Simulation summary

substrate-free ZrO2 film 16 cation layers thick, cut parallel to the (011) plane of the monoclinic P21/c crystal, zero adsorbate coverage / r2SCAN+rVV10 (remark: not checked against measurements; the k-mesh can miss a band edge) / electron affinity measured from the bulk EC to the mean of the two surface vacuum levels: 2.14 eV
amorphous LaAlO3 with one added La atom, Fermi level in the centre of the gap / r2SCAN (remark: not checked against measurements; a learned potential made the glass) / ground-state charge state: 3 e
free-standing slab model of the anatase (I41/amd) TiO2 (001) surface containing 6 cation layers, 2×2 surface unit cell, area 57 Å², H2O adsorbed on both sides, 6 on each / r2SCAN+rVV10 (remark: not checked against measurements; some molecules are loosely bound and turn easily; sensitive to the arrangement of H) / cation layer 1 effective coordination number (layers numbered from the higher-vacuum-level side): 5.6 / cation layer 2 effective coordination number (layers numbered from the higher-vacuum-level side): 5.9 / cation layer 3 effective coordination number (layers numbered from the higher-vacuum-level side): 6.0 / cation layer 4 effective coordination number (layers numbered from the higher-vacuum-level side): 6.0 / cation layer 5 effective coordination number (layers numbered from the higher-vacuum-level side): 5.9 / cation layer 6 effective coordination number (layers numbered from the higher-vacuum-level side): 5.6
a-InGaO (In:Ga = 3:1), Ga atom (bonded to 4 O; 3.97 Å from the defect) at an O vacancy (charge 0; the missing O was bonded to 3 In and 1 Ga; nearest metals Ga at 1.6 Å, In at 1.9 Å, In at 2.4 Å, In at 2.5 Å and In at 3.7 Å) / LAK on r2SCAN geometries (remark: such values missed their lab check; a learned potential made the glass) / ⁷¹Ga quadrupolar coupling constant C_Q: 29.2 MHz
gas-phase dissociative electron attachment e⁻ + BH2(iPr) → BH(iPr) + H⁻ / CCSD(T)//ωB97X-D3(BJ) (remark: not checked against measurements) / 0 K thermochemical threshold energy: 3.72 eV
IGZO (ZnInGaO4) (R3m), yttrium substitutional on zinc (Y_Zn), ordered host, 1×10²⁰ defects per cm³ in charge state +1, at 300 K, within the RTA, excluding free-carrier scattering / HSE06 (partly with r2SCAN force constants) + T-matrix and Boltzmann transport (remark: the same calculation in r2SCAN missed its lab check on dopants that give free carriers; the defect's scattering is probably a little low; the real, disordered material conducts heat much less well) / phonon frequency f_50 at 50% of the accumulated κph: 1.6 THz / cutoff phonon mean free path for 50% accumulation of κ_lat: 210 nm
amorphous SiO2 with 4.1 OH/nm², HfCl4 adsorbed on a full inhibitor layer of benzotriazole (bound by benzotriazole + OH* → C6H4N3* + H2O; 2.1 per nm²), in-plane cell area 1.45 nm², pressure of the gas 10 Pa / transition-state theory on HSE06-D3(BJ)//r2SCAN+rVV10 (remark: not checked against measurements; one patch of a glass that a learned potential made; the slab has a lower form; with estimated vibrations) / log10(θ) at adsorption-desorption equilibrium for the intact molecule, 250 °C, reactions ignored: -1.8
ZrO2 (polar orthorhombic Pca2₁) doped with Gd on 6.25% of the cation sublattice and charge-balanced by vacancies on 1.56% of O sites, (001) layer strained biaxially by -2%, random alloy modelled by a single Zr30Gd2O63 SQS, no domain walls, long axis as 1 and polarization direction as 3, fluorite taken as the nonpolar reference / r2SCAN (remark: not checked against measurements) / e31 piezoelectric coefficient: 0.82 C m⁻² / e32 piezoelectric coefficient: -1.82 C m⁻² / e15 piezoelectric coefficient: 0.16 C m⁻² / e24 piezoelectric coefficient: 1.14 C m⁻²